Calculated properties

clean Ir(111) surface, Ir atom (bonded to 6 C, and to 3 Ir of the surface) of intact adsorbed (1,3-cyclohexadiene)(methylcyclopentadienyl)iridium, adsorption density 0.98 nm⁻² | PBEsol ΔSCF on r2SCAN+rVV10 geometries (remark: its lab check passed, but had no case like this; partly dissociated, with a bond stretched by over 18%; less sure for a transition metal in a compound) | BE(Ir 4f7/2) relative to the Fermi edge with single-line experimental calibration 61.15 eV | ΔBE(Ir 4f7/2) vs. the substrate peak 0.35 eV